DFT results

Fm-3m SrF2(111) on F-43m BeS(100), fit 3; r²SCAN+rVV10; work of separation per unit area: 0.968 J/m²; d_min (film–substrate): 1.54 angstrom; dipole potential step across the interface: -1.83 eV
Cu₂SnTe₃(121)/CaCO₃(101̄1); r²SCAN+rVV10 (remark: this method failed a lab check: work of separation); work of separation per unit area: 0.382 J/m²
TiO₂(110) (P4₂/mnm)/Te₂O₅(001), fit 2; r²SCAN+rVV10; work of separation per unit area: 0.846 J/m²; d_min (film–substrate): 1.85 angstrom; dipole potential step across the interface: 0.332 eV
Pnma PtGe(001) on C2/m Al2O3(100); r²SCAN+rVV10 (remark: this method failed a lab check: work of separation); work of separation per unit area: 0.361 J/m²
AlN(112̄0)/BiGaO₃(100), fit 3; r²SCAN+rVV10; work of separation per unit area: 3.05 J/m²; d_min (film–substrate): 1.75 angstrom; dipole potential step across the interface: -0.281 eV
SnO₂(101)/CaPtF₆(112̄0); r²SCAN+rVV10; work of separation per unit area: 0.978 J/m²; d_min (film–substrate): 2.10 angstrom; dipole potential step across the interface: -0.307 eV
Pt(110)/CaWO₄(101), fit 4; r²SCAN+rVV10 (remark: this method failed a lab check: work of separation); work of separation per unit area: 0.895 J/m²
Li₂Te(111)/Mg₂Sn(111); r²SCAN+rVV10; work of separation per unit area: 0.834 J/m²; d_min (film–substrate): 2.83 angstrom; dipole potential step across the interface: -0.867 eV